formula  space group  system  functional  result
VGdO<sub>4</sub>  I4<sub>1</sub>/amd, #141  C<sub>O</sub> defect, 1-in-24 replacement  PBEsol  net μ<sub>spin</sub> per cell 44 Bohr magnetons; maximum site-projected spin moment 6.903 Bohr magnetons
Zn4Al  R-3m  -  vdW-DF3-opt1  calculated energy gap 0.00 eV
Cu3Sn2Bi  P63/mmc  (10-10) surface, 3.6 Å film  MACE-MPA-0 (machine-learned potential)  E<sub>surf</sub> 0.45 J m-2
anticotunnite Li<sub>2</sub>O  -  Cr<sub>Li</sub> defect (3-fold site), 1-in-32 replacement  LDA  calculated HOMO-LUMO energy gap ΔE<sub>HL</sub> 1.484 eV
In6Ga2As4SbP3  Fmm2  -  CAM-B3LYP  calculated energy gap 3.04 eV
scheelite-type WBaO<sub>4</sub>  I4<sub>1</sub>/a, #88  Ru<sub>W</sub> defect, 1-in-4 replacement  r2SCAN  unit cell dimension a 5.628 Å; c-axis length 12.73 Å; ⟨d<sub>NN</sub>⟩ (dopant site, 4-fold coordination) 1.773 Å; volume change per atom -0.187 %
CdMg<sub>2</sub>Te<sub>3</sub>(010) surface  Cc, #9  slab thickness = 6.8 Å  HISS  calculated minimum direct energy gap 3.159 eV
TiMnAgS<sub>4</sub>  Imma, #74  -  HSEsol  maximum site-projected spin moment 3.815 Bohr magnetons